{"formula": "YZrCo2", "sg": "P4/mmm", "case": "(110) surface, 6.8 Å film", "xc": "HSE12s", "DOS within ~0.2 eV of EF [states/eV per atom]": 0.528, "spin polarization near EF [%]": -3.87}
{"formula": "Ti2TaSi2", "sg": "P4/mbm", "xc": "MS1", "remark": "doubtful: it includes the strain energy of another functional's geometry", "E_f [eV/atom]": -0.67}